Crystal; Space group; Theory; Result
lanthanum titanium fluoride (LaTiF6); Immm; r²SCAN+U; "electron density-of-states effective mass 5.2 mₑ; Nc at 300 K 3e+20 cm^-3; splitting between the lowest CB and the next like-spin CB 0.00 eV; energy separation to the opposite-spin conduction band minimum 0.61 eV; hole effective mass 18 mₑ; hole DOS effective mass 9.1 mₑ"
thallium copper fluoride (TlCuF3); I4/mcm; r²SCAN; "electron density-of-states effective mass 7.4 mₑ; Nc at 300 K 5.1e+20 cm^-3; splitting between the lowest CB and the next like-spin CB 0.00 eV; hole effective mass 6.8 mₑ; hole DOS effective mass 12 mₑ; VB effective density of states at 300 K 1.1e+21 cm^-3"
lithium actinium molybdenum oxide (LiAc2MoO6); P21/c; r²SCAN+U; "electron density-of-states effective mass 3.3 mₑ; Nc at 300 K 1.5e+20 cm^-3; splitting between the lowest CB and the next like-spin CB 0.00 eV; energy separation to the opposite-spin conduction band minimum 0.44 eV; hole effective mass 3.9 mₑ; hole DOS effective mass 2.5 mₑ"
Sr2BiCmO6; P21/c; r²SCAN; "electron density-of-states effective mass 0.56 mₑ; Nc at 300 K 1.1e+19 cm^-3; splitting between the lowest CB and the next like-spin CB 0.04 eV; hole effective mass 2.3 mₑ; hole DOS effective mass 3.8 mₑ; VB effective density of states at 300 K 1.9e+20 cm^-3"
CsVH2Br8; P-1; r²SCAN+rVV10; "electron density-of-states effective mass 5.5 mₑ; Nc at 300 K 3.2e+20 cm^-3; energy separation to the next conduction band 0.03 eV; hole effective mass 2.3 mₑ; hole DOS effective mass 3.7 mₑ; VB effective density of states at 300 K 1.8e+20 cm^-3"
C17H16N2O4S; P-1; r²SCAN+rVV10; "electron density-of-states effective mass 5.2 mₑ; Nc at 300 K 3e+20 cm^-3; energy separation to the next conduction band 0.13 eV; hole effective mass 3.3 mₑ; hole DOS effective mass 4.6 mₑ; VB effective density of states at 300 K 2.4e+20 cm^-3"
barium cerium iron oxide (Ba3CeFe2O8); P-3m1; r²SCAN+U; "electron density-of-states effective mass 28 mₑ; Nc at 300 K 3.7e+21 cm^-3; splitting between the lowest CB and the next like-spin CB 0.06 eV; hole effective mass 8.2 mₑ; hole DOS effective mass 9.7 mₑ; VB effective density of states at 300 K 7.6e+20 cm^-3"
SbB2O4F; P32; r²SCAN; "electron density-of-states effective mass 6.9 mₑ; Nc at 300 K 4.6e+20 cm^-3; energy separation to the next conduction band 0.17 eV; hole effective mass 2.3 mₑ; hole DOS effective mass 4.3 mₑ; VB effective density of states at 300 K 2.3e+20 cm^-3"